r²SCAN+D4 predicts that rock salt silver monochloride (ε = +3% along [001], all other strain components zero) has an energy relative to the unstrained structure of 3.953 meV/atom and a uniaxial stress (tension positive) of 1.887 GPa.
WC gives Mg3Se2Te in P3m1 (+1.5% biaxial strain in the (0001) plane) an energy relative to the unstrained structure of 2.587 meV/atom and a mean in-plane normal stress in the tension-positive convention of 0.934 GPa.
DFT (PBEsol) predicts that orthorhombic GeSiO$_{4}$ in Cmmm (+0.75% axial strain in the [100] direction) has an energy relative to the unstrained structure of 0.615 meV/atom and a uniaxial stress (tension positive) of 3.569 GPa.
DFT (LDA) gives trigonal In$_{3}$P$_{2}$As in P3m1 (-0.75% (0001) biaxial strain) an energy relative to the unstrained structure of 1.262 meV/atom and a mean in-plane normal stress in the tension-positive convention of -1.067 GPa.
DFT (PBEsol) predicts that ZrTiN2O in Cm (-1.6% uniaxial strain along [100]) has an energy relative to the unstrained structure of 1.489 meV/atom and a uniaxial stress (tension positive) of -2.628 GPa.
DFT (PBEsol) predicts that SiGe in Cm (+1.5% shear strain between [001] and [010]) has an energy relative to the unstrained structure of 0.649 meV/atom and a shear stress of 0.636 GPa.
DFT (PBE) gives CaTl2Si2 in P4mm (-0.5% biaxial strain in the (110) plane) an energy relative to the unstrained structure of 0.306 meV/atom and a mean in-plane normal stress in the tension-positive convention of -0.309 GPa.
PET-OMat-S (machine-learned potential) gives monoclinic W$_{3}$MoSi$_{8}$ in C2/m ((010) in-plane biaxial strain of +3%, no out-of-plane cell relaxation) an energy relative to the unstrained structure of 39.13 meV/atom and a mean in-plane normal stress in the tension-positive convention of 14.18 GPa.
rev-vdW-DF2 gives hexagonal boron nitride in P$\bar{6}$m2 (+1% (0001) biaxial strain) an energy relative to the unstrained structure of 5.695 meV/atom and a mean in-plane normal stress in the tension-positive convention of 10.38 GPa.
DFT (PBE) gives monoclinic Ir$_{2}$GeSi in P2$_{1}$ (-0.75% (001) biaxial strain) an energy relative to the unstrained structure of 1.531 meV/atom and a mean in-plane normal stress in the tension-positive convention of -2.180 GPa.
MACE-MPA-0 (machine-learned potential) gives triclinic cupric tungstate in P$\bar{1}$ (+1% axial strain in the [010] direction) an energy relative to the unstrained structure of 0.483 meV/atom and a uniaxial stress (tension positive) of 1.308 GPa.
AM05 gives 2H-copper indium oxide (+3% axial strain in the [0001] direction) an energy relative to the unstrained structure of 8.857 meV/atom.
MEAM (force field) gives tetragonal MnCoNi$_{6}$ in P4/mmm (ε = -3% along [110], all other strain components zero) an energy relative to the unstrained structure of 10.92 meV/atom and a uniaxial stress (tension positive) of -11.04 GPa.
PET-OMat-S (machine-learned potential) gives hexagonal TiCoSi in P$\bar{6}$2m ((11$\bar{2}$0) in-plane biaxial strain of -3.6%, no out-of-plane cell relaxation) an energy relative to the unstrained structure of 47.69 meV/atom and a mean in-plane normal stress in the tension-positive convention of -17.89 GPa.
SCAN gives CuPt-ordered In$_{2}$PAs in R3m (+0.5% axial strain in the [0001] direction) an energy relative to the unstrained structure of 0.145 meV/atom and a uniaxial stress (tension positive) of 0.527 GPa.
DFT (PBEsol) predicts that a sheet of In2TeSe (+0.75% biaxial strain in its plane) has an energy relative to the unstrained structure of 0.674 meV/atom and an average in-plane stress σ$_{2D}$ (+ tensile, − compressive) of 0.444 N/m.
MACE-MPA-0 (machine-learned potential) gives rhombohedral LaYAl$_{2}$O$_{6}$ in R32 (-2% axial strain in the [0001] direction) an energy relative to the unstrained structure of 4.688 meV/atom and a uniaxial stress (tension positive) of -7.040 GPa.
PET-OMAD-S (machine-learned potential) gives SiO2 in P6222 (+1.5% biaxial strain in the (11-20) plane) an energy relative to the unstrained structure of 3.924 meV/atom and a mean in-plane normal stress in the tension-positive convention of 3.030 GPa.
GFN1-xTB (tight binding) predicts that monoclinic SnGe$_{2}$Si$_{2}$ in Cm (+0.5% (001) biaxial strain) has an energy relative to the unstrained structure of 0.437 meV/atom and a mean in-plane normal stress in the tension-positive convention of 0.565 GPa.
PET-OMat-S+D3(BJ) (machine-learned potential) predicts that rhombohedral Cs$_{4}$MnAs$_{2}$Cl$_{12}$ in R$\bar{3}$m (+0.75% axial strain in the [1$\bar{1}$00] direction) has an energy relative to the unstrained structure of 0.134 meV/atom and a uniaxial stress (tension positive) of 0.192 GPa.
PET-MAD-S 1.6 (machine-learned potential) gives monoclinic AuCu$_{3}$Sn$_{4}$ in C2/m (-1.5% (001) biaxial strain) an energy relative to the unstrained structure of 3.669 meV/atom and a mean in-plane normal stress in the tension-positive convention of -2.035 GPa.
PET-OMat-S (machine-learned potential) gives Ir3Ni3GeSi2 in P-6 (-2.25% biaxial strain in the (0001) plane, other dimensions held) an energy relative to the unstrained structure of 19.98 meV/atom and a mean in-plane normal stress in the tension-positive convention of -11.89 GPa.
DFT (LDA) predicts that tetragonal Sr$_{2}$AsH in P4/mmm (-1% (001) biaxial strain) has an energy relative to the unstrained structure of 1.814 meV/atom and a mean in-plane normal stress in the tension-positive convention of -1.212 GPa.
optB88-vdW gives delafossite LuAgO$_{2}$ (+1.5% axial strain in the [11$\bar{2}$0] direction) an energy relative to the unstrained structure of 1.433 meV/atom and a uniaxial stress (tension positive) of 2.094 GPa.